With rev-vdW-DF2//r²SCAN+rVV10, we obtain for the reaction Si-H* + SiCl4 → Si-Cl* + SiHCl3 on Si(100)-(2×1), with one H on each dimer atom (1.18 nm² cell) (remark: r2SCAN+rVV10 missed its lab check on barriers) an activation barrier relative to the adsorbed state of 1.51 eV and a ΔETS (vs. separated reactants) of 1.22 eV.
With rev-vdW-DF2//r²SCAN+rVV10, we obtain for the reaction O-Ru(EtCp)* + H2O + H2O → O-Ru(OH)* + EtCpH + H2O (co-reactant's ligand exchange; following O-H* + Ru(EtCp)(dmpd) → O-Ru(EtCp)* + Hdmpd; the grafted Ru is bonded to one O and one OH of the surface; dmpd = 2,4-dimethylpentadienyl) on α-cristobalite SiO₂(101) with 4.9 single Si-OH groups per nm² (in-plane supercell area 1.63 nm²) (remark: r2SCAN+rVV10 missed its lab check on barriers; a lower path may exist; a spin crossing wasn't calculated) an Ea from the adsorbed state of 1.24 eV and a relative energy of the transition state (zero = separated reactants) of -0.31 eV.
Calculations on the reaction CoCp(CO)2 → C7H4CoO2* + H* (by C-H scission; CoCp(CO)2 = dicarbonyl(cyclopentadienyl)cobalt) on pristine Ru(0001) (in-plane cell area 1.01 nm²) with RPBE//r²SCAN+rVV10 (remark: r2SCAN+rVV10 missed its lab check on barriers; a lower path may exist) yield an activation barrier relative to the adsorbed state of 0.86 eV and a ΔETS (vs. separated reactants) of -0.43 eV.
With optB88-vdW//r²SCAN+rVV10, we obtain for the reaction NH2* + benzotriazole → C6H4N3* + NH3 on a-Si₃N₄ slab terminated by NH₂ (4.3 nm⁻²) and NH (4.3 nm⁻²) (in-plane cell area 1.16 nm²) (remark: r2SCAN+rVV10 missed its lab check on barriers; its edge-sharing tetrahedra may be unusually reactive; one patch of a glass that a learned potential made; the saddle may be that of another motion; the slab has a lower form) an activation barrier relative to the adsorbed state of 1.16 eV and a ΔETS (vs. separated reactants) of -0.04 eV.
With rev-vdW-DF2//r²SCAN+rVV10, we obtain for the ligand transfer F* + BCl3 → Cl* + BFCl2, which hands Cl to a top Hf atom (originally bonded to 5 F and 1 O) on amorphous HfO2 with 6.7 F per nm² (1.19 nm² cell) (remark: r2SCAN+rVV10 missed its lab check on barriers; a higher saddle may lie on the way; a lower path may exist; much of the barrier may be the way back from a partly reacted state; one patch of a glass that a learned potential made; the barrier may be largely the molecule's release from another site; the surface is metastable, as it has a lower form) an Ea from the adsorbed state of 1.06 eV, an apparent activation barrier relative to the separated reactants of 0.00 eV and a reverse barrier from the adsorbed products of 0.56 eV.
Calculations on the etch step F(g) → F (on its neighbour Si), with none of the surface's bonds parted (the first reaction of F• near the Ge-Si back bond of (*Si)2(*SiF)GeF) on Si0.5Ge0.5(100)-(2×1), with one F on each dimer atom (at a site where one Si atom starts bonded to Si at 2.35, Ge at 2.39, Ge at 2.40, Ge at 2.40 Å, 1.22 nm² cell) with r²SCAN+rVV10 (remark: this method missed its lab check on barriers; another bond may react more easily; no saddle was found; one random arrangement of the alloy; semilocal DFT tends to lower or remove radicals' barriers) yield an activation energy from the initial state of 0.00 eV.
Calculations on the reaction [C5HF6O2]* + MoCl5 → Cl* + [C5HF6O2]MoCl4* at a full inhibitor layer of hexafluoroacetylacetone (enol) (bound by Hhfac → C5HO2F6* + ½ H2; 2.8 per nm²) on pristine (100) surface of TiN (in-plane cell area 1.78 nm²) with rev-vdW-DF2//r²SCAN+rVV10 (remark: not checked against measurements; from a constrained structure, not a true saddle; the adsorbed precursor is ionized, so this holds only at about one per cell) yield an activation barrier relative to the adsorbed state of 3.70 eV.